Within HSE06 at r2SCAN's lattice, a vacancy–B defect pair (V_Ga–B_Ga) in zinc blende GaAs (F-43m) (charge -1, Cs symmetry, local vibrational mode: the 2nd highest of 3) is found to have a vibrational wavenumber in the harmonic approximation using a cell with 64 sites and a single k point of 516 cm^-1.

The band of the bend of NH bonded to two Mo and N (the higher in wavenumber of 2 such; one mode per cell) at the reacting site after the step N2H4 → NHNH2* + H* (N2H4 dissociates at a bond to H) on Mo(110), with half a layer of O in threefold hollows (2×1) (1.1 nm² cell) was studied in DFT-PBEsol (remark: such values missed their lab check in r2SCAN+rVV10; the product may have lower forms), where its harmonic vibrational wavenumber ν̃ equals 1308 cm^-1.

Within DFT-PBEsol, the band of the torsion of CH3 bonded to N (mixed with the skeletal bend at Hf bonded to five N; rock of CH3 bonded to N; one mode per cell) at the reacting site after the step N-H* + Hf(NMe2)4 → N-Hf(NMe2)3* + HNMe2 on AlN(10-10) with all Al on-top sites singly occupied by NH2 and all N on-top sites by H (0.9 nm² cell) (remark: the product may have lower forms; less sure, as it couples to atoms that were held) is found to have a harmonic vibrational wavenumber ν̃ of 297 cm^-1.

A gain peak (mostly the C-H stretch of CH3 bonded to N) in the infrared difference spectrum (after less before, reacting groups only, field normal to the surface, 20 cm-1 line width) of the step La-O-H* + Hf(NMe2)4 → La-O-Hf(NMe2)3* + HNMe2 (earlier: LaCp3 binds at O-H and loses Cp as CpH, then H2O replaces the grafted group's Cp with OH, releasing CpH (twice)) on alpha-cristobalite SiO2 (101) surface carrying 4.9 × 10¹⁴ single silanols/cm² (1.6 nm² cell) was studied in r2SCAN+rVV10 (remark: such values missed their lab check in r2SCAN+rVV10; other bonds also changed, which the equation doesn't show; the product may have lower forms), where its harmonic vibrational wavenumber ν̃ equals 2959 cm^-1.

The band of the Hf-O stretch of OH bonded to Hf and In (mixed with the symmetric In-C stretch of CH3 bonded to In; In-O stretch of OH bonded to Hf and In; one mode per cell) at the reacting site after the step O-H* + InMe3 → O-InMe2* + CH4 on HfO2(-111) (monoclinic, hydroxylated, terminal OH 2.3/nm², bridging OH 2.3/nm²) (1.3 nm² cell) was studied in DFT-PBEsol (remark: such values missed their lab check in r2SCAN+rVV10; another conformer than in r2SCAN+rVV10; noisy force constants; the product may have lower forms; less sure, as it couples to atoms that were held), where its harmonic vibrational wavenumber ν̃ equals 480 cm^-1.

The band of the rock of CH3 bonded to two Zn (the higher in wavenumber of 2 such; one mode per cell) at the reacting site after the step AlMe2* → AlMe* + Me* (earlier: AlMe3 monomer dissociates at its bond to Me) on bare amorphous InGaZnO4 (1.2 nm² cell) was studied in rev-vdW-DF2 (remark: such values missed their lab check in r2SCAN+rVV10; one small patch, and a learned potential made the glass; the product may have lower forms), where its harmonic vibrational wavenumber ν̃ equals 679 cm^-1.

Within rev-vdW-DF2, the band of the C-H stretch of CH3 bonded to N (the 2nd highest in wavenumber of 3 such; one mode per cell) at the reacting site after the step SiMe3* → SiMe2* + Me* (earlier: SiMe3(NMe2) dissociates at its bond to NMe2) on bare Ru(0001) surface (1.0 nm² cell) (remark: such values missed their lab check in r2SCAN+rVV10; the product may have lower forms) is found to have a harmonic vibrational wavenumber ν̃ of 2772 cm^-1.

A gain peak (mostly the antisymmetric Si-N stretch of NH bonded to two Si) in the infrared difference spectrum (after less before, reacting groups only, field normal to the surface, 20 cm-1 line width) of the step N-H* + SiPh(OMe)3 → N-SiPh(OMe)2* + MeOH on β-Si3N4(0001) functionalized with NH2 at 6.0/nm² and NH at 6.0/nm² (1.5 nm² cell) was studied in r2SCAN+rVV10 (remark: such values missed their lab check in r2SCAN+rVV10; the product may have lower forms), where its harmonic vibrational wavenumber ν̃ equals 991 cm^-1.

An O–Cl defect pair (O_i–Cl_C) in 4H-SiC (4H polytype, charge +1, Cs symmetry, local vibrational mode: the only one, an asymmetric Si-O-Si stretch) was studied in RPBE at r2SCAN's lattice (remark: the structure may be metastable in r2SCAN; may depend on the cell's size and k-points), where its ω_harm equals 1052 cm^-1.

A N–Al defect pair (N_O–Al_Hf) in HfZrO4 (Pc) (polar orthorhombic phase, Hf and Zr in alternate (001) planes, charge +3, at a 3-fold site of O, C1 symmetry, local vibrational mode: the 2nd highest of 2, an asymmetric O-N-O stretch) was studied in DFT-r2SCAN (remark: its lab check passed, but had no case like this), where its ω_harm equals 951 cm^-1 and its harmonic frequency ω with nitrogen-15 substituted for the defect's nitrogen-14 atom equals 933 cm^-1.

The band of the symmetric C-H stretch of CH3 bonded to N (one mode per cell) at the reacting site after the step SiMe3(NMe2) → SiMe3* + NMe2* on bare Al(111) surface (1.1 nm² cell) was studied in DFT-PBEsol (remark: such values missed their lab check in r2SCAN+rVV10; the product may have lower forms), where its harmonic vibrational wavenumber ν̃ equals 2843 cm^-1.

Within DFT-PBEsol, the band of the antisymmetric Si-Cl stretch of Cl bonded to Si (mixed with the bend of GeH bonded to three Ge; 2 modes per cell) at the reacting site after the step SiH2Cl2(g) → SiHCl2* + H* (at the two atoms of one dimer (bare Ge and bare Ge)) on bare Ge(001)-2×1 (2.6 nm² cell) (remark: the product may have lower forms) is found to have an ω_harm (intensity-weighted mean) of 540 cm^-1.

Within RPBE at r2SCAN's lattice, a P substitutional on Ge in alpha-quartz GeO2 (charge +1, C2 symmetry, local vibrational mode: the highest of 9) (remark: its lab check passed, but had no case like this) is found to have an ω_harm of 1032 cm^-1.

Within DFT-r2SCAN, a Zr–Al defect pair (Zr_Y–Al_Y) in bixbyite Y2O3 (charge +1, C1 symmetry, local vibrational mode: the 2nd highest of 2 found about its light atoms, mostly of atoms other than the defect's Al) (remark: its lab check passed, but had no case like this; the structure may be metastable in r2SCAN) is found to have an ω_harm of 656 cm^-1 and a harmonic frequency ω with an O atom 1.82 Å away from the defect's Al labeled as ¹⁸O instead of ¹⁶O of 639 cm^-1.

Within DFT-r2SCAN, O on As's site next to O on As's site in zinc-blende AlAs (F-43m) (charge +2, C2v symmetry, local vibrational mode: the 3rd highest of 10 found about its light atoms, shared by the defect's O and O) (remark: further local modes may be missing) is found to have an ω_harm of 471 cm^-1, a vibrational wavenumber in the harmonic approximation using a cell with 64 sites and a single k point of 471 cm^-1 and a harmonic frequency with ¹⁸O replacing ¹⁶O at both O sites of the defect of 453 cm^-1.

Within DFT-PBEsol, the band of the Si-H stretch of SiH bonded to Ge and two Si (one mode per cell) beside the reacting site before the step SiH2Cl2(g) → SiH2Cl* + Cl* (at two bonded surface atoms (bare Si and bare Ge)) on otherwise H-covered Si(110) (1.3 nm² cell) is found to have a harmonic vibrational wavenumber ν̃ of 2064 cm^-1.